Simulation summary

With rev-vdW-DF2, we obtain for H loss from SiH3Cl* to give SiH2Cl* and H* on Si-terminated C49-TiSi2(021) (a axis shortest, b axis longest) (remark: the saddle has no imaginary mode on a rigid slab) a length of the breaking Si-H bond in the transition state of 1.75 angstrom, a net Bader charge on the adsorbate in the activated complex of -0.45 e and a zero-point energy contribution to the forward activation barrier of -0.06 eV.